First-principles data

We ran vdW-DF-cx on the (100) surface of Ca2Pd2Cu (Fdd2) (7.2 Å film) and found that its calculated band gap E_g is 0.00 eV. We ran DFT (LDA) on the neutral Vac_F defect (site 5 of 6) in a sheet of CaSb2F12 (supercell size: 30 atoms) (remark: doubtful) and found that its CBM depth below vacuum is 7.47 eV.